DFT results

cubic CuIrO₃ (space group Fd3̄m) by DFT-r2SCAN -> mean atomic volume 11.3 Å³/atom